DFT results

With DFT (r2SCAN), we obtain for CsMnP (space group P4/nmm, tetragonal) a formation enthalpy of -0.66 eV per atom.
Calculations on Fe9V3O16 (space group P2/m) with r²SCAN+U yield a formation enthalpy of -1.86 eV per atom.